HSE06 on r2SCAN+rVV10 geometries run on a free-standing (100) film of 6 cation layers cut from polar orthorhombic (Pca21) Hf0.5Zr0.5O2, polar axis c, Hf and Zr in alternate planes, with 2 H2O taken up on each face per 26 Å² cell (remark: this method missed its lab check; sensitive to the arrangement of H; the k-mesh can miss a band edge) finished: ionisation energy (from the bulk band edge, polarization's positive face) = 6.81 eV, ionisation energy (from the bulk band edge, polarization's negative face) = 6.75 eV
ωB97M-V//r2SCAN+rVV10 run on methylated amorphous SiO2 (a model of SiOCH), with 2.8 Si-CH3 and 1.4 OH per nm², carrying the product of O-H* + Ru(PhEt)(Et-chd) → O-Ru(PhEt)(Et-chd·H)*, reaction Ru(PhEt)(Et-chd·H)* + H2 → Ru(Et-chd·H)(H2)* + PhEt (with further changes of bonds), 1.45 nm² cell (remark: not checked against measurements; a lower path may exist; a structure isn't fully relaxed; an unconfirmed saddle; one patch of a glass that a learned potential made; the saddle may be that of another motion; the slab may have a lower form) finished: activation barrier (from the adsorbed state) = 1.31 eV, transition-state energy (relative to the separated reactants) = 1.25 eV
GGA-PBEsol run on cubic Ag in No. 225, ledge along [11̄0] on the (110)-oriented surface, unreconstructed, monatomic step, from vicinal (7 7 1̄), terrace width 14.2 Å (remark: the same calculation in r2SCAN+rVV10 missed its lab check; not converged with the slab's thickness or the k-mesh; the unreconstructed terrace may be unstable against steps) finished: step formation energy per period = -17 meV, step formation energy per length = -6.0 meV/Å
HSE run on m-HfO₂, Mnᵢ migration, path: the lowest for long-range travel within one plane, charge +3 (remark: a rival form or path lies close; the supercell may bias an open shell's anisotropy; not checked against measurements) finished: slope of the migration barrier with tensile biaxial strain in the (001) plane = -65 meV/%, slope of the migration barrier with tensile strain under uniaxial stress along [100] = -69 meV/%
r2SCAN+rVV10 run on (2×1)-reconstructed Si(100) with each dimer capped by one NH₂ and one H (NH₂ groups all on the same side of the row), reaction N-H* + SiMe3(NMe2) → N-SiMe3* + HNMe2 (SiMe3(NMe2) = (dimethylamino)trimethylsilane), 1.18 nm² supercell (remark: not checked against measurements) finished: reaction energy (from the separated reactants to the adsorbed products) = -0.75 eV, reaction energy (from the separated reactants to the separated products) = -0.34 eV, desorption energy of the gaseous product = 0.40 eV
ωB97M(2)//PBE0-D3(BJ) run on gas-phase reaction SiF3(NC4H8) → SiF3 + NC4H8, NC4H8: pyrrolidino (remark: not checked against measurements) finished: bond dissociation enthalpy at 298 K = 439.5 kJ/mol
optB88-vdW//rev-vdW-DF2 run on CH₂C(O)O(ads) → CH₂(ads) + CO₂(ads) on Co(0001) (remark: not checked against measurements) finished: reaction energy (each species adsorbed separately) = 0.31 eV
r2SCAN-D4/SMD//B3LYP-D4 run on aqueous cleavage of the Si-O bond of Si(OH)-O at a bridgehead of the cage Si(OSiH2O)3SiH (a cluster model of SiO2) by acid hydrolysis with H3O⁺, 3 additional explicit H₂O, etchant at 1 mol L⁻¹, associative reaction path (remark: this method missed its lab check; the change with temperature is unreliable; probably too high, as the hydronium must stay beside the bond) finished: log10 of the Eyring rate per bond in s⁻¹ (80 °C, 1 mol/L of etchant) = -2.0, log10 of the Eyring rate per bond in s⁻¹ (160 °C, 1 mol/L of etchant) = -1.3
PBEsol ΔSCF on r2SCAN+rVV10 geometries run on bare a-InGaZnO₄ surface, surface Ga atom (bonded to 3 O, and to C of the adsorbate; 1.8 Å below the adsorbate-free surface's top heavy atom) beside intact adsorbed CO, surface coverage 0.86 nm⁻² (remark: its lab check passed, but had no case like this; one small patch, and a learned potential made the glass; its calibration, in a metal, may not carry over; a bond of the surface opens) finished: core-level Ga 2p3/2 binding energy (from the vacuum level of the adsorbate-free surface, calibrated to one measured line) = 1122.70 eV
HISS run on beta-Si₃N₄, germanium atom occupying a silicon lattice site (GeSi), net magnetization 1 μB (q = -1), 0 μB (q = -2) (remark: one charge is never the lowest (negative U); it has rearranged away from the named sites) finished: mass-weighted displacement ΔQ between the charge states (-1/-2) = 13.70 amu^½ Å, largest displacement of an atom between the charge states (-1/-2) = 1.55 Å
ωB97M-V/SMD//B3LYP-D4 run on SiF₃(CH₃) + S(O)₂(OH)(OOH) reaction yielding SiF₃(OCH₃) + H₂SO₄ in water, undissociated solutes at 1 mol L⁻¹ in pure water, no explicit solvent molecules (remark: checked against only a few measurements) finished: Gibbs energy of reaction at 25 °C = -328.6 kJ/mol, electronic energy of reaction = -336.3 kJ/mol
harmonic transition-state theory on rev-vdW-DF2 run on surface reaction Mo(NH₂)F₃(ads) → Mo(NH)F₃(ads) + H(ads) on the Mo/N-terminated (001) plane of β-Mo₂N (remark: this method missed its lab check on barriers; the program warned about an electronic state) finished: log10 of the forward rate constant in s⁻¹ (200 °C) = 3.0, log10 of the forward rate constant in s⁻¹ (300 °C) = 4.8, log10 of the forward rate constant in s⁻¹ (400 °C) = 6.1, log10 of the backward rate constant in s⁻¹ (300 °C, per site at unit coverages) = 1.5